LAK on r2SCAN geometries run on InGaZnO4 (amorphous, low density, 5.24 g/cm³), O atom (bonded to 2 In and 1 Ga at 1.95 to 2.16 Å), quenched sample no. 7, free of defects (remark: such values missed their lab check; a learned potential made the glass) finished: ¹⁷O quadrupolar coupling constant C_Q = 4.61 MHz